DFT results

r2SCAN+rVV10 run on tetragonal KInTe₂ (space group I4/mcm) finished: K root mean square displacement (1D RMSD) at 298 K = 0.163 Å, In root mean square displacement (1D RMSD) at 298 K = 0.133 Å, Te root mean square displacement (1D RMSD) at 298 K = 0.131 Å